| Formula | Symmetry | System | Functional | Remark | Result |
|---|---|---|---|---|---|
| ZrRh2Pd intermetallic | No. 123 | - | PBEsol | without LO-TO splitting | top optical phonon 217 cm⁻¹ |
| mercury zirconium fluoride HgZrF6 | No. 148 | - | PBEsol | - | density 4.481 g/cm³; mean distance to the nearest neighbour 2.044 Å; lattice constant a 5.908 Å; lattice constant c 14.92 Å; mean distance from the Zr site to its 6 nearest neighbours 2.009 Å |
| aluminum lead oxide AlPbO3 | No. 162 | - | r²SCAN | - | lattice constant a 5.058 Å; lattice constant c 6.738 Å; density 6.278 g/cm³; mean distance to the nearest neighbour 1.935 Å |
| strontium cadmium mercury arsenide Sr4CdHgAs4 | No. 8 | -1% biaxial strain parallel to (001) | HSE06 | - | lattice constant a 16.79 Å; lattice constant b 4.418 Å; lattice constant c 7.741 Å; density 5.571 g/cm³; mean distance to the nearest neighbour 2.876 Å; shortest distance from Cd to its first shell of neighbours 2.681 Å |